Q: What does r2SCAN+rVV10 give for MnTh₂N₃ in Immm?
A: The net magnetic moment is 0.00 μB per atom.

Q: What does r2SCAN+rVV10 give for OsSeS in P2₁3?
A: The net magnetic moment is 0.00 μB per atom.

Q: What does r2SCAN+U+rVV10 give for VO(HCO₂)₂ in P42₁2 (remark: the magnetic order is undecided)?
A: The net magnetic moment is 0.10 μB per atom.

Q: What does r2SCAN+rVV10 give for LiGa₃Te₅ in P2₁3?
A: The net magnetic moment is 0.00 μB per atom.

Q: What does r2SCAN+rVV10 give for CuAsSe in Pbcn?
A: The net magnetic moment is 0.00 μB per atom.

Task: estimate the r2SCAN+U result for CrMoO4 in I41md.
Answer: net magnetic moment 0.67 μB per atom

Q: What does DFT-r2SCAN give for Sr₂Ho₃Ir₄Ge₄Si₆ in P4/mbm (remark: 4f moments left out)?
A: The net magnetic moment is 0.00 μB per atom.

Task: estimate the HSE06+D3 result for RbGaAl₂As₂Te₂ in I-4m2.
Answer: net magnetic moment 0.00 μB per atom

Task: estimate the r2SCAN+U result for CrTi(BO₃)₂ in R-3.
Answer: net magnetic moment 0.00 μB per atom

Q: What does DFT-r2SCAN give for Y4Th3OsGe2Si10 in Pm?
A: The net magnetic moment is 0.00 μB per atom.

Q: What does r2SCANh give for Ba2In2O5 in Ima2?
A: The net magnetic moment is 0.00 μB per atom.

Task: estimate the DFT-r2SCAN result for thallium tungstate (Tl₂WO₄) in I4/mmm.
Answer: net magnetic moment 0.00 μB per atom

Q: What does DFT-r2SCAN give for Sc₃GeS₂ in I4/mmm?
A: The net magnetic moment is 0.00 μB per atom.

Q: What does DFT-r2SCAN give for Ni₇Pt₅ in P2?
A: The net magnetic moment is 0.62 μB per atom.

Task: estimate the r2SCANh result for CuMg₁₄BS₁₆ in I-42m.
Answer: net magnetic moment 0.00 μB per atom

Q: What does r2SCAN+rVV10 give for CuNbF₈ in C2/m?
A: The net magnetic moment is 0.00 μB per atom.

Q: What does DFT-r2SCAN give for K₂Mg₂Te₃ in Cmme?
A: The net magnetic moment is 0.00 μB per atom.

Q: What does DFT-r2SCAN give for Ca₃ScAlSiS₈ in P2₁/c?
A: The net magnetic moment is 0.00 μB per atom.

Task: estimate the DFT-r2SCAN result for NaMg₂Hf₂Ta in P-6m2.
Answer: net magnetic moment 0.00 μB per atom

Task: estimate the DFT-r2SCAN result for BaSrSc₆Ti₂Os₆Sb₂ in Pmm2.
Answer: net magnetic moment 0.00 μB per atom

Task: estimate the DFT-r2SCAN result for Cu₂InAlSe₃S in P1.
Answer: net magnetic moment 0.00 μB per atom

Task: estimate the DFT-r2SCAN result for Cu₂W₄O₁₃ in P1.
Answer: net magnetic moment 0.00 μB per atom

Task: estimate the DFT-r2SCAN result for Y₂AlRh₂F₁₅ in R-3c.
Answer: net magnetic moment 0.00 μB per atom

Task: estimate the DFT-r2SCAN result for K₂Zn₂ZrS₅ in Cmcm.
Answer: net magnetic moment 0.00 μB per atom